Calculated properties

1. monoclinic Co2BiAsS2 (No. 4): PET-OMat-S (machine-learned potential) K_0 119 GPa
2. orthorhombic Ta5WNb6 (No. 71): DFT-PBEsol K_0 203 GPa
3. rhombohedral Mg2Zn2S3Te (No. 160): DFT-PBEsol K_0 57 GPa
4. AgH4C2N3Te2 (P21/c): r²SCAN+D3(BJ) K_0 16 GPa
5. hcp elemental tin (No. 194): AM05 K_0 55 GPa [experimental value: Sn (I41/amd): bulk modulus = 52.9 GPa]
6. 1T-tantalum(IV) selenide: BEEF-vdW K_0 20 GPa [experimental value: TaSe2 (phase not stated): bulk modulus = 44 GPa]
7. Rh5MgAl4 (P4/mmm): DFT-PBEsol K_0 187 GPa
8. cubic MoReIrGe (No. 216), at the lattice parameters of MoMnIrGe: DFT-PBEsol K_0 375 GPa
9. monoclinic VNi2S6 (No. 12): rVV10 K_0 45 GPa
10. Ti2NbCu6 (P6/mmm): PET-MAD-S 1.6 (machine-learned potential) K_0 132 GPa
11. rhombohedral MgZn4S3Se2 (No. 160): DFT-PBEsol K_0 68 GPa
12. W5Ni (Cmmm): DFT-PBEsol K_0 303 GPa
13. tetragonal CoFe6Ni7 (No. 123): PET-OMat-S (machine-learned potential) K_0 174 GPa
14. tetragonal V3HfCN3 (No. 123): PET-OMat-S (machine-learned potential) K_0 251 GPa
15. trigonal Pb3STe2 (No. 164): DFT-PBEsol K_0 49 GPa
16. orthorhombic Hg3ZnSe4 (No. 38): Stillinger-Weber (force field) K_0 56 GPa
17. trigonal Na2ZrF6 (sodium hexafluorozirconate(IV)) (No. 162): PET-MAD-S 1.6 (machine-learned potential) K_0 48 GPa
18. InSbO4 (Cmmm), on the lattice of BiSbO4: DFT-PBEsol K_0 68 GPa
19. hexagonal MnAl6Si2 (No. 189): DFT-PBEsol K_0 104 GPa
20. hexagonal V2GaB (No. 194): hybrid DFT (HSE06) K_0 178 GPa
21. HfPd7 (Fm-3m), at 3 GPa: DFT-PBEsol K_0 218 GPa
22. orthorhombic NbFeNi (No. 28): MACE-MPA-0 (machine-learned potential) K_0 173 GPa
23. tetragonal Sr4Ir4Ga2SnGe (No. 107): PET-OMAD-S (machine-learned potential) K_0 51 GPa
24. LaZrPd6 (P4/mmm): MACE-MPA-0 (machine-learned potential) K_0 149 GPa
25. orthorhombic Co2PtPdNi4 (No. 25): EAM (force field) K_0 187 GPa
26. monoclinic Pd4AgAu2 (No. 12): PET-OMat-S (machine-learned potential) K_0 143 GPa
27. trigonal Pt4SSe6Te (No. 156): rVV10 K_0 54 GPa
28. MnNiZn6 (I4/mmm): PET-OMat-S (machine-learned potential) (remark: doubtful) K_0 94 GPa
29. trigonal Cd2MgSSe2 (No. 164): PET-MAD-S 1.6 (machine-learned potential) K_0 69 GPa
30. HfSiC2 (R3m): SevenNet-0 (machine-learned potential) K_0 190 GPa
31. ScCu3P2 (P-3m1), on the lattice of YCu3P2: hybrid DFT (HSE06) K_0 84 GPa
32. tetragonal CS2 (carbon bisulfide) (No. 136), under 4 GPa pressure: SevenNet-0+D3(BJ) (machine-learned potential) (remark: doubtful: it relaxed to a cell whose proportions differ from the given one's by over 8%) K_0 31 GPa